compound  symmetry  method  maximum polar LO phonon wavenumber [cm^-1]
MnVF5·2H2O  Imma  r2SCAN+U and HSE06  3680
As2InK2Na  Ibam  r2SCAN and r2SCAN+rVV10  223
MoO6Sc3  R-3  r2SCAN+U and HSE06  724
Cs2HgO2  I4/mmm  r2SCAN and r2SCAN+rVV10  686
mullite-type AlBO4Pb  -  r2SCAN  1361
Ba2Ca2OSb2  I4/mmm  r2SCAN and r2SCAN+rVV10  333
Y3CuSnS7  P63  r2SCAN  397
Ag2GePbS4  Ama2  r2SCAN  401
GeLa2S5  P2_1/c  r2SCAN  433
Cu2SSiTe3Zn  Cm  r2SCAN  436
Cr3GaHfSe8  R3m  r2SCAN and PBEsol+U  286
Ba2BiFeS5  Pnma  r2SCAN+rVV10 and HSE06  403
barium aluminate  Ama2  r2SCAN  958
TlPb2Cl5  P21/c  r2SCAN and r2SCAN+rVV10  226
barium orthotellurate  P2_1/c  r2SCAN  682
Bi(SO3)F  P21/m  r2SCAN  1040
Li(H2SeO3)(HSeO3)  Pc  r2SCAN  3276
CoMgO2  P2_1/m  r2SCAN+U and HSE06  671
CsHSO4  P21/c  r2SCAN  2969
CdO3Zn2  Cc  r2SCAN  543
FLa3Mo4O16  P-1  r2SCAN  991
AgF4Fe  Cmcm  r2SCAN+U and HSE06  618
Ge4Mn2O12Zr  P4/nbm  r2SCAN+U and HSE06  865
K2ZrF6  C2/c  r2SCAN  565